1. Ti3FeIr2 (P4/mmm), (110) surface, 4.1 Å film: r2SCAN meta-GGA total magnetic moment per atom 0.30 μB/atom
2. (1 1 0) cubic Cr1 Mn1 Nb2 surface (Fm-3m, #225), film thickness 6.5 Å: MGGAC total magnetic moment per atom 0.74 μB/atom
3. (1 0 0) tetragonal Fe1 Ir2 Rh1 surface (I4/mmm, #139), film thickness 7.6 Å: TM total magnetic moment per atom 0.88 μB/atom
4. monoclinic Cl6 Mg2 Mn1 (C2/m, #12): vdW-DF-C09 total magnetic moment per atom 0.56 μB/atom
5. rutile vanadium(IV) oxide (P42/mnm, #136): vdW-DF2 total magnetic moment per atom 0.33 μB/atom
6. (1 0 1) tetragonal B2 Fe1 Mn2 surface (P4/mbm, #127), film thickness 7.7 Å: BEEF-vdW total magnetic moment per atom 1.05 μB/atom
7. MgSc2MnO6 (R-3): DFT (PBEsol) total magnetic moment per atom 0.30 μB/atom
8. (0 1 0) orthorhombic Au2 Ba1 Se4 V1 surface (I222, #23), film thickness 7.8 Å: BEEF-vdW total magnetic moment per atom 0.12 μB/atom
9. Ga2 Mg6 Mn1, (10-10) thin film, with a thickness of about 14 Å, orientation given in the ordered crystal's own axes: BEEF-vdW (remark: not the ground state) total magnetic moment per atom 0.36 μB/atom
10. (1 1 0) cubic Co1 Ni1 Zn2 surface (Fm-3m, #225), film thickness 8.0 Å: r2SCAN meta-GGA total magnetic moment per atom 0.35 μB/atom
11. CrPd4 (I4/m), (110) surface, 4.3 Å film: DFT (PBEsol) (remark: not the ground state) total magnetic moment per atom 0.68 μB/atom
12. Ti3GaO6 (R3): rMS-RPBEl total magnetic moment per atom 0.30 μB/atom
13. Ni4 Rh3, (001) thin film, ≈12-Å-thick layer, film plane {100} in the underlying cubic frame: HSE06 hybrid DFT total magnetic moment per atom 1.00 μB/atom
14. Mn5Ge (Cmmm), (100) surface, 3.7 Å film: r2SCAN meta-GGA total magnetic moment per atom 2.95 μB/atom
15. cubic Cu2 Gd1 In1 (Fm-3m, #225): PBEsol+SOC total magnetic moment per atom 1.75 μB/atom
16. Mn3B4 (Immm): HSE06 hybrid DFT total magnetic moment per atom 1.08 μB/atom